formula, symmetry, case, method, DOS within ~0.4 eV of E_F [states/eV per atom]
Ca2 Cu1 Si3 Zn4, C222, -, DFT (r2SCAN), 0.255
C1 Hf2 Se1, P6₃/mmc, "Se_{C}⁰, 32 atoms per supercell", r²SCAN+SOC, 0.275